compound & space group & case & theory & remark & result \\
\hline
YLuF6 & Fm-3m & neutral Y interstitial, 32-atom cell & PBE0@PBE & - & computed widest gap near the Fermi level 7.474 eV; computed gap between filled and empty levels 2.065 eV; net spin moment of the cell 1 μB; largest spin moment on one atom 0.206 μB \\
cesium lithium chromium iodide (Cs2LiCrI6) & P-3m1, trigonal & - & HSE06+SOC & - & computed widest gap near the Fermi level 1.756 eV; computed gap between filled and empty levels 1.756 eV; largest spin moment on one atom 3.258 μB; largest orbital moment on one atom, in size 0.067 μB \\
sodium calcium ruthenium oxide (NaCa3RuO6) & R-3c, rhombohedral & Ir_Ru defect, substituted fraction x = 1/4 & HSE06 & not the ground state; doubtful & computed widest gap near the Fermi level 1.594 eV; computed gap between filled and empty levels 1.594 eV; net spin moment of the cell 7 μB; largest spin moment on one atom 2.128 μB \\
GeSi2O6 & C2/c, monoclinic & vanadium replacing Ge, substituted fraction x = 1/4 & r2SCAN+D3(BJ) & - & computed widest gap near the Fermi level 2.818 eV; computed gap between filled and empty levels 0.843 eV \\
ordered Sc0.25In0.25Al0.5N & Pmm2, orthorhombic & V_In (q = 0) defect, simulation box of 32 atoms & r2SCAN & doubtful: the moment doesn't fit the electron count, so bands are partly filled on this k-mesh & computed widest gap near the Fermi level 1.655 eV; computed gap between filled and empty levels 0.000 eV \\
Zn6S5Se & C222, orthorhombic & - & BEEF-vdW & - & computed widest gap near the Fermi level 2.093 eV; computed gap between filled and empty levels 2.093 eV \\
Ba3Tm2O5Cl2 & I4/mmm, tetragonal & - & HSE06 & doubtful & computed widest gap near the Fermi level 5.079 eV \\
AgNCO & P21/m, monoclinic & V_C (q = 0) defect, simulation box of 32 atoms & HSE06+D3(BJ) & doubtful & computed widest gap near the Fermi level 1.943 eV \\
ordered In0.5Al0.5P0.375As0.625 & Cm, monoclinic & As_Al (q = 0) defect (next to 1 As and 3 P), simulation box of 32 atoms & r2SCAN0 & - & computed widest gap near the Fermi level 1.395 eV; computed gap between filled and empty levels 1.395 eV \\
In2Al4AsSb5 & P1, triclinic & Mg_In defect (next to 1 As and 3 Sb), substituted fraction x = 1/4 & r2SCAN & - & computed widest gap near the Fermi level 0.676 eV; computed gap between filled and empty levels 0.000 eV \\
Pb3SSeTe & P21/m, monoclinic & P_Se defect, substituted fraction x = 1/4 & HSE06 & - & computed widest gap near the Fermi level 1.040 eV; computed gap between filled and empty levels 0.000 eV \\
Cs3MoO3F3 & R3 & S substituting for O, 1 in 9 & r2SCAN & - & computed widest gap near the Fermi level 2.768 eV; computed gap between filled and empty levels 2.768 eV \\